When the Ni₃AgSn₃(010) surface in Cm, no. 8 (film 6.1 angstroms in thickness) is calculated with HISS (remark: doubtful: it includes the strain energy of another functional's geometry), the γ_surf is 1.05 J/m². When a Nb atom occupying a Mo lattice site in gamma-Na₂MoO₄ (1 out of 4) is calculated with PBEsol, the ΔE_sub is 1.13 eV. We ran r²SCAN+D3(BJ) on a sheet of TeSe2 in R-3m (2 layers) and found that its calculated smallest valence-to-conduction band gap at the same k-point is 0.924 eV. We ran PET-OMat-S (machine-learned potential) on In substituting for Mg in MgTiZn in P4/nmm (1 in 8) and found that its ΔE_sub is -0.01 eV. When LaAgSi in Cmcm, no. 63 is calculated with HISS, the average volume per atom is 23.6 Å³ per atom. When GeSi8C in R3m is calculated with PET-MAD-S 1.6 (machine-learned potential) (remark: without LO-TO splitting), the highest phonon wavenumber at q = 0 (without LO–TO splitting) is 759 1/cm. When Mg₂SiO₄ in P3̄m1, no. 164 is calculated with SevenNet-0+D3(BJ) (machine-learned potential), the formation energy from the elements is -2.88 eV per atom. Experiment gives Mg2SiO4 (Pnma) a formation enthalpy of -2174 kJ/mol (298 K). We ran HSE06+D3(BJ) on a Cl atom occupying a Se lattice site (next to 1 Ir and 2 Sn) in IrSnSe₄ in C2/m, no. 12 (1 out of 24) (remark: doubtful: it includes the strain energy of another functional's geometry) and found that its ΔE_sub is -1.21 eV. We ran r²SCAN+D3(BJ)-ATM+SOC on a neutral vacancy on the Pd sublattice (5-fold site) in La₂Pd₃AuAs₄ in P4̄m2, no. 115 (30 atoms per supercell, pure elements as reference) (remark: doubtful: it includes the strain energy of another functional's geometry) and found that its E_form is 1.39 eV. We ran MACE-MPA-0 (machine-learned potential) on Hf6Zr2N in Fm-3m and found that its wavenumber of the lowest-lying optical phonon at the Brillouin zone centre (negative if imaginary) is 41.71 1/cm. When Ru₂CoNi₂Al₃ in R3m, no. 160 is calculated with SevenNet-0 (machine-learned potential), the Voigt–Reuss–Hill shear modulus is 44.15 GPa, the Hill-averaged Young's modulus is 123.2 GPa, the stiffness matrix element C11 is 285.4 GPa, the stiffness matrix element C12 is 166.2 GPa, the stiffness matrix element C13 is 142.3 GPa and the stiffness matrix element C33 is 299.5 GPa. We ran PBE0 on trigonal LiNbO₃ and found that its calculated widest band gap in the vicinity of the Fermi level is 5.892 eV and its calculated E_gap (HOMO-LUMO) is 5.892 eV. As measured, LiNbO3 (R3c) has a band gap of 4.2 eV (trigonal, single crystal).